Relaxed structures from a DFT study of Si on C's site near the interface of SiO2 on 4H-SiC(1-100)

They can include metastable forms and reference structures, such as a clean host or a free molecule. Learned potentials proposed many of the starting structures, and made any amorphous part.

A periodic cell (C159H8O138Si225), relaxed in HSE06:
530
Lattice="12.3112 10.0772 0 -12.3112 10.0772 0 -0.1149 0.7693 25.09" pbc="T T T"
Si -4.681 5.178 0.202
Si 4.529 5.28 0.178
C 7.721 6.97 0.171
C -4.54 7.079 0.212
C -7.695 7.197 0.161
C 1.496 7.188 0.249
C 4.609 7.197 0.157
H -9.232 10.029 0.183
H 3.008 10.026 0.179
Si -4.707 15.17 0.159
Si 4.53 15.366 0.181
C 1.506 17.264 0.242
Si 1.489 5.305 0.327
Si -1.528 15.129 0.321
Si 1.49 15.371 0.324
C -1.516 16.998 0.338
Si -1.558 5.156 0.377
C -1.563 7.044 0.381
Si 9.203 9.604 0.999
Si 3.042 2.79 1.135
Si -9.24 7.765 1.137
Si -6.138 7.772 1.066
Si 3.06 7.764 1.137
Si 6.171 7.766 1.052
C 6.123 9.671 1.112
Si 6.079 12.803 1.149
Si 3.026 12.867 1.132
C -6.243 14.632 1.059
C -3.151 14.597 1.131
C 6.072 14.678 1.063
Si -3.119 2.715 1.209
Si 0.018 2.688 1.177
C -3.155 4.564 1.159
C 0.005 4.563 1.192
C 3.043 4.683 1.194
Si -3.091 7.759 1.216
Si -0.025 7.762 1.196
C -9.229 9.63 1.206
C -0.076 9.637 1.212
C 3.021 9.629 1.202
C -6.129 9.653 1.177
C -3.112 9.651 1.2
Si -0.001 12.708 1.181
Si -6.214 12.754 1.159
Si -3.12 12.756 1.248
C 0.012 14.585 1.188
C 3.041 14.759 1.193
Si -3.089 17.519 1.199
Si -0.025 17.831 1.171
C -0.013 19.73 1.154
C 1.549 2.094 2.044
Si -10.77 10.275 2.028
Si -7.698 10.278 2.038
Si 4.569 10.285 2.001
C -7.754 12.174 2.021
C 1.539 12.156 2.047
C 4.547 12.185 2.011
C -1.534 2.139 2.074
Si -4.637 10.262 2.107
Si -1.584 10.258 2.113
Si 1.495 10.267 2.057
C -1.559 12.148 2.088
C -4.674 12.155 2.084
C 7.614 12.222 2.067
Si 7.515 10.341 2.158
Si 10.89 10.337 2.167
Si -6.197 5.228 2.885
Si -3.126 5.226 2.934
Si 6.116 5.213 2.875
C -6.156 7.124 2.865
C 3.058 7.141 2.925
C 6.152 7.118 2.853
Si -3.124 15.239 2.945
Si -0.022 15.272 2.949
C -0.019 17.179 2.936
C 3.062 17.218 2.924
Si -0.019 5.214 2.964
Si 3.052 5.255 2.957
C -3.097 7.118 2.966
C -0.019 7.11 2.956
Si 3.051 15.331 2.955
C -3.099 17.121 2.996
Si -1.559 2.73 3.84
Si 1.523 2.71 3.825
C -4.664 4.614 3.817
C -1.576 4.611 3.832
C 4.592 4.602 3.81
Si -4.642 7.74 3.824
Si 1.519 7.75 3.833
Si 7.664 7.735 3.811
Si -7.702 7.755 3.791
Si 4.608 7.756 3.784
C -10.801 9.639 3.817
C -7.707 9.641 3.816
C 1.504 9.635 3.833
C 4.599 9.646 3.796
Si -7.735 12.787 3.808
Si -4.66 12.772 3.842
Si -1.558 12.768 3.847
Si 1.52 12.784 3.825
Si 4.573 12.79 3.803
Si 7.652 12.81 3.833
C -1.568 14.649 3.826
C -4.671 14.654 3.81
C 1.517 14.675 3.846
C 4.59 14.681 3.811
Si -1.552 17.807 3.836
Si 1.519 17.827 3.822
C 1.519 4.601 3.851
Si -1.557 7.737 3.85
C -4.637 9.625 3.862
C -1.569 9.623 3.869
C 7.646 9.628 3.881
C 10.771 9.624 3.889
Si -0.009 0.187 4.747
C -0.023 2.087 4.713
Si -9.256 10.263 4.702
Si -6.183 10.263 4.719
Si -3.102 10.259 4.745
Si -0.024 10.261 4.732
Si 3.053 10.264 4.699
Si 6.114 10.267 4.731
Si 9.209 10.269 4.724
C -9.261 12.16 4.707
C -6.198 12.154 4.7
C -3.106 12.154 4.724
C -0.02 12.155 4.719
C 3.049 12.16 4.705
C 6.116 12.163 4.691
C 9.205 12.168 4.707
Si -4.65 5.235 5.596
Si -1.57 5.234 5.607
Si 1.51 5.229 5.623
Si 4.592 5.23 5.585
C -7.71 7.126 5.577
C -4.641 7.124 5.6
C -1.561 7.122 5.621
C 1.515 7.123 5.614
C 4.601 7.127 5.572
C 7.667 7.12 5.59
Si -4.651 15.304 5.588
Si -1.569 15.302 5.599
Si 1.509 15.306 5.618
Si 4.591 15.307 5.587
C -1.558 17.194 5.61
C 1.515 17.201 5.607
Si -0.032 2.711 6.485
C -3.104 4.599 6.485
C -0.039 4.6 6.502
C 3.057 4.599 6.497
Si -6.176 7.748 6.479
Si -3.101 7.748 6.498
Si -0.027 7.745 6.509
Si 3.062 7.744 6.484
Si 6.134 7.747 6.475
C -9.261 9.633 6.481
C -6.177 9.634 6.488
C -3.095 9.634 6.511
C -0.027 9.632 6.504
C 3.05 9.633 6.479
C 6.123 9.634 6.494
C 9.216 9.636 6.497
Si -9.265 12.785 6.475
Si -6.186 12.783 6.463
Si -3.1 12.784 6.494
Si -0.031 12.785 6.487
Si 3.045 12.785 6.473
Si 6.126 12.785 6.459
Si 9.212 12.786 6.486
C -6.189 14.671 6.466
C -3.104 14.674 6.481
C -0.039 14.675 6.499
C 3.054 14.676 6.496
C 6.122 14.673 6.468
Si -3.101 17.824 6.484
Si -0.026 17.821 6.505
Si 3.061 17.821 6.483
C -0.017 19.709 6.513
C -7.721 12.157 7.328
C 4.59 12.158 7.326
C 7.666 12.16 7.347
C -1.56 2.091 7.392
C 1.499 2.082 7.358
Si -10.797 10.265 7.383
Si -7.72 10.262 7.356
Si -4.638 10.266 7.374
Si -1.557 10.269 7.399
Si 1.51 10.264 7.376
Si 4.586 10.263 7.361
Si 7.673 10.266 7.367
Si 10.754 10.268 7.393
C -4.645 12.159 7.353
C -1.559 12.168 7.397
C 1.5 12.158 7.358
C -6.166 7.118 8.246
C 6.145 7.118 8.242
Si -6.188 15.304 8.233
Si 6.123 15.304 8.234
Si -3.101 5.23 8.264
Si -0.048 5.228 8.284
Si 3.056 5.225 8.282
C -3.099 7.123 8.271
C -0.036 7.12 8.291
C 3.063 7.119 8.27
Si -3.101 15.309 8.259
Si -0.048 15.305 8.281
Si 3.054 15.302 8.281
C -3.099 17.202 8.262
C -0.036 17.197 8.288
C 3.062 17.196 8.269
Si 1.488 2.699 9.125
C -4.654 4.597 9.093
C 1.491 4.59 9.148
Si -7.689 7.734 9.141
Si 4.623 7.734 9.14
Si 7.677 7.751 9.145
C -7.714 9.617 9.12
C -4.629 9.635 9.144
C 4.595 9.617 9.123
C 7.683 9.636 9.139
Si -7.717 12.784 9.078
Si -4.646 12.787 9.119
Si 1.488 12.776 9.124
Si 4.594 12.784 9.076
Si 7.665 12.787 9.115
C -4.653 14.675 9.092
C 1.49 14.666 9.147
Si -1.558 2.715 9.181
C -1.583 4.607 9.21
C 4.61 4.596 9.165
Si 1.515 7.745 9.153
Si -4.635 7.75 9.15
Si -1.579 7.75 9.184
C -10.806 9.631 9.159
C -1.553 9.639 9.176
C 1.503 9.631 9.154
C 10.759 9.64 9.172
Si -1.558 12.793 9.183
C -1.584 14.685 9.208
C 4.609 14.673 9.165
Si -1.58 17.828 9.179
Si 1.515 17.822 9.153
C -9.258 12.124 9.907
C 3.054 12.125 9.906
C 6.111 12.149 9.949
Si -9.248 10.228 10.008
Si 3.061 10.228 10.007
Si -6.181 10.266 9.989
Si -3.093 10.277 10.043
Si 6.13 10.266 9.986
Si 9.219 10.276 10.04
C -6.2 12.149 9.952
C -3.114 12.159 10.015
C 9.197 12.159 10.013
C -0.014 2.099 10.102
Si -0.021 10.272 10.082
C -0.013 12.176 10.103
Si -0.021 20.349 10.082
Si -4.663 5.236 10.838
Si -4.662 15.314 10.837
Si 1.482 5.236 10.914
C -7.645 7.115 10.925
C -4.63 7.135 10.931
C 1.519 7.127 10.929
C 4.667 7.115 10.924
C 7.682 7.136 10.928
Si 1.482 15.313 10.912
C 1.518 17.204 10.929
Si 4.649 5.221 10.974
Si -1.595 5.258 11.016
C -1.601 7.152 10.99
Si -1.595 15.336 11.013
Si 4.649 15.299 10.974
C -1.601 17.23 10.986
Si -9.276 12.777 11.602
Si 3.036 12.778 11.601
C 3.034 4.588 11.734
Si -6.243 12.754 11.703
Si 6.069 12.754 11.701
C 3.034 14.665 11.733
C -3.192 4.566 11.777
Si 3.111 7.697 11.768
Si -6.135 7.807 11.824
Si -0.03 7.763 11.804
Si 6.177 7.808 11.821
C -9.234 9.569 11.789
C 3.076 9.569 11.788
C -6.172 9.68 11.754
C -3.089 9.698 11.831
C 6.14 9.681 11.75
C 9.223 9.699 11.829
Si -3.101 12.765 11.785
Si 9.209 12.764 11.783
C -6.103 14.627 11.845
C -3.192 14.644 11.777
C 6.207 14.627 11.846
Si -0.032 17.839 11.803
Si 3.111 17.774 11.768
Si -0.013 2.753 11.917
C -0.046 4.649 11.922
Si -3.137 7.822 11.866
C -0.017 9.627 11.879
Si -0.013 12.83 11.916
C -0.046 14.726 11.919
Si -3.138 17.9 11.864
C -0.018 19.703 11.88
C 1.614 2.052 12.645
Si -7.718 10.282 12.643
Si 4.594 10.282 12.64
C 1.615 12.13 12.643
C -7.796 12.171 12.581
C -4.707 12.201 12.626
C 4.515 12.171 12.579
C 7.604 12.201 12.624
C -1.576 2.089 12.704
Si -10.74 10.223 12.683
Si 1.572 10.224 12.682
Si -4.662 10.335 12.661
Si 7.649 10.335 12.659
C -1.575 12.166 12.705
Si -1.548 10.294 12.784
Si 10.762 10.295 12.786
O -3.618 4.942 13.13
O -3.618 15.021 13.129
O 3.282 6.923 13.218
O 3.283 17 13.219
O -0.077 7.102 13.303
O -0.081 17.176 13.302
Si 2.985 5.335 13.437
O 6.386 7.507 13.448
Si 2.986 15.412 13.436
O -5.926 7.506 13.451
O -3.341 7.569 13.496
Si -5.158 14.524 13.505
Si 7.153 14.523 13.507
O -3.342 17.648 13.494
Si 0.079 5.508 13.609
Si 0.08 15.582 13.605
H -1.644 2.48 13.728
H -1.642 12.556 13.73
O 2.12 2.528 13.924
O 2.121 12.606 13.923
O -4.997 12.914 13.863
O 7.314 12.912 13.862
H -7.675 9.833 14.048
H 4.636 9.832 14.045
Si -8.552 12.857 14.113
Si 3.76 12.857 14.111
O 1.561 5.25 14.18
O -10.578 9.717 14.214
O -4.701 9.728 14.175
O 1.733 9.723 14.214
O 7.609 9.729 14.173
O 1.562 15.327 14.178
O 3.995 4.404 14.313
Si -4.654 8.102 14.323
Si 7.656 8.103 14.321
O 3.997 14.481 14.311
O -1.489 9.833 14.357
O 10.822 9.841 14.362
O -5.68 5.117 14.843
O -0.92 5.096 14.807
O -5.686 15.196 14.839
O -0.918 15.158 14.799
O -8.124 12.164 15.479
O 4.186 12.164 15.479
O 2.796 7.746 15.735
Si 1.766 9.005 15.657
O 2.791 17.819 15.744
Si 1.764 19.081 15.66
O -4.652 7.824 15.914
O 7.652 7.828 15.913
Si -1.122 9.416 15.883
Si -1.127 19.496 15.888
O 0.241 8.533 15.95
O 0.237 18.614 15.954
O -1.278 3.09 16.436
Si -0.968 4.677 16.367
Si -0.966 14.758 16.365
Si -6.206 15.238 16.364
Si 6.106 15.236 16.366
O -7.237 6.408 16.454
O 5.076 6.411 16.454
O -1.288 13.176 16.457
O -2.349 8.676 16.597
O -2.358 18.757 16.595
O -10.02 10.098 16.744
O 2.29 10.097 16.744
Si -8.324 7.525 16.829
Si 3.987 7.528 16.825
O -0.797 10.699 16.789
O 11.504 10.693 16.808
Si -8.112 12.913 16.913
Si 4.2 12.914 16.912
O -6.828 13.865 16.947
O 5.488 13.86 16.946
O 2.954 3.845 17.113
O 0.453 4.919 17.142
O -2.181 5.43 17.101
O -7.682 9.021 17.085
O 4.629 9.023 17.087
O 2.961 13.931 17.11
O 0.457 15.003 17.135
O -2.175 15.533 17.082
O -4.884 5.264 17.238
Si -3.799 8.348 17.227
Si 8.503 8.352 17.227
O -4.88 15.34 17.229
Si -0.619 2.037 17.469
Si -0.609 12.112 17.467
O 0.93 2.417 17.723
Si -8.712 10.146 17.711
Si 3.597 10.147 17.712
O 0.939 12.501 17.708
Si 1.53 3.916 17.849
Si 1.535 14.001 17.842
O -8.117 11.641 17.919
O 4.19 11.642 17.919
Si -3.518 5.524 18.004
O -4.527 9.63 17.956
O 7.771 9.633 17.958
Si -3.512 15.605 17.989
O 3.251 7.109 18.21
O 3.259 17.185 18.219
O -3.635 7.133 18.323
O -3.642 17.212 18.32
O -1.295 2.169 18.922
O -1.266 12.212 18.929
O -3.428 14.431 19.12
O -3.453 4.362 19.152
O -9.112 9.599 19.183
O 3.196 9.597 19.183
O 1.797 4.323 19.386
O 1.799 14.407 19.38
Si 3.327 8.018 19.549
Si -4.301 10.197 19.492
Si 7.994 10.199 19.496
Si -8.983 8.022 19.556
O -2.733 9.784 19.637
O 9.561 9.78 19.64
O -4.428 11.858 19.764
O 7.864 11.861 19.778
O 4.8 7.763 20.148
O -7.514 7.77 20.166
Si -3.759 13.322 20.288
Si 8.532 13.324 20.314
O -0.622 8.168 20.367
O -0.645 18.227 20.377
Si -1.049 2.165 20.523
O 2.072 7.623 20.456
O -5.314 9.312 20.457
O 6.987 9.309 20.461
Si -1.035 12.243 20.53
O 2.061 17.711 20.453
Si -1.648 9.38 20.759
Si -1.659 19.453 20.754
Si 1.192 4.34 20.883
Si 1.203 14.419 20.88
O 0.167 3.096 21.021
O 11.531 10.718 21.003
O 0.188 13.169 21.021
O -2.436 2.773 21.094
O 0.394 5.747 21.065
Si 0.61 7.354 21.076
Si -6.212 8.07 21.07
Si 6.09 8.064 21.066
O -0.789 10.728 21.053
O -2.416 12.875 21.078
O 0.399 15.823 21.07
Si 0.604 17.431 21.08
O 6.915 6.675 21.248
O -5.387 6.68 21.25
O -4.537 14.261 21.394
O 7.777 14.263 21.444
O 2.415 4.139 21.96
O -2.635 8.977 21.963
O 9.663 8.999 21.974
O 2.43 14.224 21.954
Si -4.527 15.71 22.15
Si -4.52 5.654 22.174
O -3.082 6.432 22.363
O -3.101 16.511 22.368
O 5.473 8.347 22.525
O -6.818 8.36 22.533
O 0.634 7.901 22.583
O 0.631 17.986 22.585
Si -2.938 7.893 23.086
O -9.367 8.982 23.128
O 2.934 8.988 23.134
Si -2.968 17.977 23.081
Si 2.738 4.51 23.504
Si 2.74 14.59 23.501
Si -7.831 8.938 23.624
Si 4.474 8.948 23.618
O 7.593 11.222 23.61
O -5.004 5.485 23.726
Si 1.408 8.798 23.659
O -11.538 10.32 23.672
O 0.76 10.303 23.702
O 4.972 10.512 23.712
O 10.575 11.208 23.662
O -5.007 15.461 23.69
Si 1.414 18.886 23.652
O 4.086 5.423 23.76
O -7.335 10.498 23.757
O 4.089 15.5 23.765
O 1.458 5.424 23.924
O -4.306 8.245 23.93
O 7.966 8.229 23.925
O -1.817 10.943 23.915
O -4.659 10.974 23.882
O 1.458 15.503 23.915
H -1.607 15.432 24.014
H -1.624 5.506 24.058
O -1.664 8.117 24.066
O -1.694 18.196 24.062
Si 9.079 11.556 24.244
Si -0.313 1.107 24.517
Si 6.177 11.259 24.492
O 2.869 3.269 24.58
Si -0.33 11.11 24.586
Si -6.131 11.192 24.576
Si -3.238 11.277 24.625
O 2.852 13.347 24.578
O 9.086 13.12 24.712
O -0.043 2.707 24.787
O -0.089 12.724 24.789
O -6.347 12.797 24.769
O 5.93 12.849 24.758
O -3.227 12.895 24.836
